When the (201) surface of Sc5Se2 (C2/c) is calculated with r²SCAN, the electron work function is 3.3 eV.
We ran r²SCAN on OsSc₃C₄ (Immm) and found that its shear modulus G is 128 GPa and its Young's modulus is 318 GPa.
We ran HSE06 on K2LiSb (Cmcm) and found that its calculated band gap is 1.4 eV.
When the (110) surface of Sc2TiO5 (Cmc21) is calculated with r²SCAN, the surface energy γ is 0.9 J/m2.
When CaF2 (Fm-3m) is calculated with r²SCAN+rVV10, the bulk modulus B0 is 93 GPa. Experimentally, it has a bulk modulus of 82 GPa.
We ran r²SCAN on TiZnF₆ (Fm3̄m) and found that its volumetric mass density is 3.24 g/cm3, its energy relative to the most stable decomposition products is 8 meV per atom and its cohesive energy (E_coh) is 4.70 eV atom⁻¹.
When aragonite-type SrCO₃ is calculated with derived from diffusion Monte Carlo on cohesion (with LDA's fixed nodes) and from the RPA on formation and cohesion (on r²SCAN's orbitals), the RPA underestimate of E_coh is 0.36 eV atom⁻¹.
We ran r²SCAN on GaCo₄Fe₃ (P4/mmm) and found that its bulk modulus B0 is 205 GPa.
We ran PBEsol on CdSr₂As₂ (Cmc2₁) and found that its magnetization M is 0.0 μB/atom.
We ran r²SCAN on AlZrN2 (R-3m) and found that its calculated band gap is 0.0 eV.
We ran r²SCAN+rVV10 on Cu2SiTe3 (Cc) and found that its mean atomic volume is 26 Å³ per atom.
When tetragonal InAgS₂ is calculated with HSE06, the magnetization M is 0.0 μB/atom.
When ullmannite-type IrSbS is calculated with r²SCAN, the formation enthalpy is -0.6 eV atom⁻¹.
When a Co₂CaGe₂(103) slab (I4/mmm) is calculated with r²SCAN, the surface energy γ is 1.2 J/m2.
When OsInBa₂O₆ (Fm3̄m) is calculated with HSE06, the calculated band gap is 2.4 eV.
We ran ab initio molecular dynamics (r²SCAN, at a learned potential's melting point) on NiEr₃Si₃ (C2/m) and found that its mean atomic volume of the crystal at the computed melting point from first-principles molecular dynamics is 20.30 Å³ per atom.
We ran r²SCAN on a Zn₂GdBaGe₂(011̄3) slab (P3̄m1) and found that its surface energy γ is 0.8 J/m2.
When a Ga₂TaTi₃N₂(101̄0) slab (P3m1) is calculated with r²SCAN, the surface energy γ is 1.8 J/m2.
We ran r²SCAN on Ni₅TiSc₄ (Cmmm) and found that its magnetization M is 0.0 μB/atom.
We ran r²SCAN on the (100) surface of Ni3Cu (Pm-3m) and found that its surface energy γ is 2.3 J/m2.
We ran r²SCAN on CuBeGaSe3 (Cm) and found that its volumetric mass density is 5.20 g/cm3, its energy relative to the most stable decomposition products is 27 meV per atom and its cohesive energy (E_coh) is 3.69 eV atom⁻¹.
We ran r²SCAN on a Ga₃Ir₂La(100) slab (Cmcm) and found that its surface energy γ is 1.2 J/m2.
We ran r²SCAN+rVV10 on NaGaS₂O₈ (C2/m) and found that its magnetization M is 0.0 μB/atom.
We ran r²SCAN on Mg14AlSn (P-6m2) and found that its mean atomic volume is 22 Å³ per atom.